Simulation summary

Crystal & System & Method & Remark & Kinetic energy of the gallium atom's motion normal to the surface at 8.45 fs into the trajectory [eV] & Kinetic energy of the gallium atom's motion normal to the surface at 17.68 fs into the trajectory [eV] & Kinetic energy of the gallium atom's motion normal to the surface at 26.18 fs into the trajectory [eV] & Kinetic energy of the gallium atom's motion normal to the surface at 37.6 fs into the trajectory [eV] & Kinetic energy of the gallium atom's motion normal to the surface at 50.47 fs into the trajectory [eV] & Kinetic energy of the gallium atom's motion normal to the surface at 62.11 fs into the trajectory [eV] \\
\hline
bare amorphous InGaZnO4 & recoil ejection of Ga from the surface, kick along the outward normal to the Ga atom, which has 4 Ga-O bonds to the surface and lies 1.28 Å below the highest atom, 1.16 nm² cell at 0 K, one trajectory after a recoil of 14.85 eV & r2SCAN molecular dynamics & a learned potential made the glass & 13.34 & 10.92 & 8.93 & 6.99 & 5.64 & 4.96 \\